Simulation summary

Sn₅S₄Te in No. 12 by HSEsol → average volume per atom 25.1 Å3/atom
Sr₂Si₃Al₅ in No. 115, lattice parameters set to Sr₂Ga₃Al₅ values by WC (remark: doubtful) → density of states within about 0.2 eV of the Fermi energy 0.389 states/eV per atom
Sn₄GaZnCo₆ in No. 191 by PBEsol → bulk modulus B 142 GPa
Sc₂InYTe₂ in No. 99 by HSE06 (remark: without LO-TO splitting) → ω_max(Γ) 271 cm-1